Calculated properties

Formula, Case, Theory, Remark, Result
COH(ads) → OH(ads) + C(ads) on mixed-terminated (Hf/N) HfN(100), -, harmonic transition-state theory on rev-vdW-DF2, this method missed its lab check on barriers, log10 of the forward rate constant in s⁻¹ at 200 °C 12.4; log10 of the forward rate constant in s⁻¹ at 300 °C 12.5; log10 of the forward rate constant in s⁻¹ at 400 °C 12.6; base-10 logarithm of the per-site reverse rate constant in s⁻¹ at 300 °C and unit coverages -4.3
elementary step (CH3)3CNH2* → CH3C(CH2)(CH3)NH2* + H* on Mo(110) precovered with 2.3 cyclopentadienyl groups per nm², surface cell area 1.75 nm², harmonic transition-state theory on optB88-vdW//rev-vdW-DF2, "the same calculation in rev-vdW-DF2 missed its lab check on clean surfaces' barriers; may be too fast, as any rise to the separated fragments isn't counted", log10 of the forward rate constant in s⁻¹ at 200 °C 5.2; log10 of the forward rate constant in s⁻¹ at 300 °C 6.4; log10 of the forward rate constant in s⁻¹ at 400 °C 7.3
the reaction SiCH3* + H* → CH4* + Si* on W(110), -, harmonic transition-state theory on rev-vdW-DF2, "this method missed its lab check on barriers; only an estimate, as no saddle converged", "log10 of the forward rate constant in s⁻¹ at 200 °C, per site at unit coverages -3.4; log10 of the forward rate constant in s⁻¹ at 300 °C, per site at unit coverages -0.6; log10 of the forward rate constant in s⁻¹ at 400 °C, per site at unit coverages 1.3; base-10 logarithm of the per-site reverse rate constant in s⁻¹ at 300 °C and unit coverages 5.2"
reaction Rh(CH2CHCHCH2)(Cp)* → Rh(cyclo[CCHCHCHCH])(CH2CHCHCH2)* + H* on Rh(211) precovered with 1.7 (Cp) per nm², surface cell area 1.78 nm², harmonic transition-state theory on r2SCAN+rVV10//rev-vdW-DF2, "the same calculation in rev-vdW-DF2 missed its lab check on clean surfaces' barriers; the layer rearranges into a higher form than its reference, and a lower one may exist; the search may have missed a lower arrangement of the layer; the slab's lower magnetic state isn't used; may be too fast, as any rise to the separated fragments isn't counted", "log10 of the forward rate constant in s⁻¹ at 200 °C 9.5; log10 of the forward rate constant in s⁻¹ at 300 °C 10.1; log10 of the forward rate constant in s⁻¹ at 400 °C 10.6; log₁₀ of the reaction probability per gas-surface collision at 300 °C, without blocking by the layer 0.0"
surface reaction Ta(CH3)3Cl2* + H* ⟶ Ta(CH3)3Cl* + HCl* over Al-terminated Al3Ta(110) with 17.2 nm⁻² of preadsorbed H, surface cell area 1.4 nm², harmonic transition-state theory on RPBE//rev-vdW-DF2, "the surface itself rearranges; the layer rearranges into a higher form than its reference, and a lower one may exist; the barrier may be too high, as the path starts above the reactants' lowest state; the search may have missed a lower arrangement of the layer; may include a further rebuilding of the surface; the path's real top is probably higher; a lower path may have been missed; only an estimate, as no saddle converged; may be too fast, as any rise to the separated fragments isn't counted", "log10 of the forward rate constant in s⁻¹ at 200 °C, per site at unit coverages -19.9; log10 of the forward rate constant in s⁻¹ at 300 °C, per site at unit coverages -13.7; log10 of the forward rate constant in s⁻¹ at 400 °C, per site at unit coverages -9.4"
surface step H2O* + I* → HI* + OH* on the Al/Cu-terminated (101) surface of θ-CuAl2, -, harmonic transition-state theory on optB88-vdW//rev-vdW-DF2, the same calculation in rev-vdW-DF2 missed its lab check on barriers, "log10 of the forward rate constant in s⁻¹ at 200 °C, per site at unit coverages 5.8; log10 of the forward rate constant in s⁻¹ at 300 °C, per site at unit coverages 7.0; log10 of the forward rate constant in s⁻¹ at 400 °C, per site at unit coverages 7.8; base-10 logarithm of the per-site reverse rate constant in s⁻¹ at 300 °C and unit coverages 11.6"
the reaction CH3CCHC(CH2)O* → CH2CCHC(CH2)O* + H* on Al/Cu-terminated η2-CuAl(001) (axes b < c < a), -, harmonic transition-state theory on RPBE//rev-vdW-DF2, -, log10 of the forward rate constant in s⁻¹ at 200 °C -3.4; log10 of the forward rate constant in s⁻¹ at 300 °C -0.7; log10 of the forward rate constant in s⁻¹ at 400 °C 1.2; base-10 logarithm of the per-site reverse rate constant in s⁻¹ at 300 °C and unit coverages 4.7
Mo(C6H6)2* → Mo(C6H6)* + C6H6* on tetragonal MoSi2(112) (Si-terminated) with 19.4 Mo/nm² preadsorbed, surface cell area 1.65 nm², harmonic transition-state theory on optB88-vdW//rev-vdW-DF2, "the same calculation in rev-vdW-DF2 missed its lab check on clean surfaces' barriers; the surface itself rearranges; an adsorbed state may be short-lived; the barrier may be far too high, as the path may not begin at the reactant's lowest pose; only an estimate, as no saddle converged; may be too fast, as any rise to the separated fragments isn't counted", log10 of the forward rate constant in s⁻¹ at 200 °C -6.3; log10 of the forward rate constant in s⁻¹ at 300 °C -3.0; log10 of the forward rate constant in s⁻¹ at 400 °C -0.6
reaction Si(CH3)2(OCH(CH2N(CH3)2)(CH3))* → Si(CH3)(OCH(CH2N(CH3)2)(CH3))* + CH3* on Ni(111), -, harmonic transition-state theory on optB88-vdW//rev-vdW-DF2, the same calculation in rev-vdW-DF2 missed its lab check on barriers, log10 of the forward rate constant in s⁻¹ at 200 °C 6.1; log10 of the forward rate constant in s⁻¹ at 300 °C 7.2; log10 of the forward rate constant in s⁻¹ at 400 °C 8.0; base-10 logarithm of the per-site reverse rate constant in s⁻¹ at 300 °C and unit coverages 6.7
reaction Co(acac)3* → Co(CH3C(O)CHC(CH2)O)(acac)2* + H* on Co/Si-terminated CoSi(100) precovered with 3.8 I per nm², "1.56 nm² cell, acac: acetylacetonate", harmonic transition-state theory on rev-vdW-DF2, "this method missed its lab check on clean surfaces' barriers; the search may have missed a lower arrangement of the layer; may be too fast, as any rise to the separated fragments isn't counted", log10 of the forward rate constant in s⁻¹ at 200 °C 2.1; log10 of the forward rate constant in s⁻¹ at 300 °C 4.1; log10 of the forward rate constant in s⁻¹ at 400 °C 5.5
the reaction CHOH* → HCO* + H* on Si-terminated Mo5Si3(110), -, harmonic transition-state theory on RPBE//rev-vdW-DF2, -, log10 of the forward rate constant in s⁻¹ at 200 °C 5.7; log10 of the forward rate constant in s⁻¹ at 300 °C 7.0; log10 of the forward rate constant in s⁻¹ at 400 °C 7.9; base-10 logarithm of the per-site reverse rate constant in s⁻¹ at 300 °C and unit coverages 0.2
decomposition of surface-bound CH2 to surface-bound CH and H on Si-terminated IrSi(011) (b < a < c) bearing an Si precoverage of 7.6 per nm², surface cell area 1.57 nm², harmonic transition-state theory on optB88-vdW//rev-vdW-DF2, the same calculation in rev-vdW-DF2 missed its lab check on clean surfaces' barriers, log10 of the forward rate constant in s⁻¹ at 200 °C 0.0; log10 of the forward rate constant in s⁻¹ at 300 °C 2.3; log10 of the forward rate constant in s⁻¹ at 400 °C 4.0; base-10 logarithm of the per-site reverse rate constant in s⁻¹ at 300 °C and unit coverages -2.1
reaction Al(CH3)2* + NiCl2* → Al(CH3)2Cl* + NiCl* on the Al-terminated Ni2Al3(10-11) surface, -, harmonic transition-state theory on optB88-vdW//rev-vdW-DF2, "the same calculation in rev-vdW-DF2 missed its lab check on barriers; the saddle is only one stage's, and another may be higher; DFT didn't follow the whole path", "log10 of the forward rate constant in s⁻¹ at 200 °C, per site at unit coverages 11.0; log10 of the forward rate constant in s⁻¹ at 300 °C, per site at unit coverages 11.1; log10 of the forward rate constant in s⁻¹ at 400 °C, per site at unit coverages 11.2; base-10 logarithm of the per-site reverse rate constant in s⁻¹ at 300 °C and unit coverages 9.5"
reaction TiCpCl3* → TiCl3* + (Cp)* on Si-terminated C54-TiSi2(111) precovered with 7.3 CH3 per nm², surface cell area 1.36 nm², harmonic transition-state theory on rev-vdW-DF2, "this method missed its lab check on clean surfaces' barriers; the surface itself rearranges; the layer rearranges into a lower form than its reference; counts from the reactant's rearranged layer; the top may be too high, as its layer is in a higher form than the reactant's; may include a further rebuilding of the surface; only an estimate, as no saddle converged; may be too fast, as any rise to the separated fragments isn't counted", log10 of the forward rate constant in s⁻¹ at 200 °C -17.0; log10 of the forward rate constant in s⁻¹ at 300 °C -11.4; log10 of the forward rate constant in s⁻¹ at 400 °C -7.5
*Mo(NH)Br4 → *Mo(HBr)NBr3 on β-Mo2N(001) (Mo/N termination), -, harmonic transition-state theory on optB88-vdW//rev-vdW-DF2, the same calculation in rev-vdW-DF2 missed its lab check on barriers; no saddle was found on the path, log10 of the forward rate constant in s⁻¹ at 200 °C -1.9; log10 of the forward rate constant in s⁻¹ at 300 °C 1.1; log10 of the forward rate constant in s⁻¹ at 400 °C 3.2; log10 k_r (s⁻¹) for the reverse reaction at 300 °C 10.6
SiCH3* → CH3* + Si* on Ti5Si3(0001) (Si/Ti-terminated), -, harmonic transition-state theory on optB88-vdW//rev-vdW-DF2, "the same calculation in rev-vdW-DF2 missed its lab check on barriers; the program warned about an electronic state; the barrier may be too low, as DFT didn't follow the whole path", log10 of the forward rate constant in s⁻¹ at 200 °C 2.8; log10 of the forward rate constant in s⁻¹ at 300 °C 4.7; log10 of the forward rate constant in s⁻¹ at 400 °C 6.0; base-10 logarithm of the per-site reverse rate constant in s⁻¹ at 300 °C and unit coverages 0.2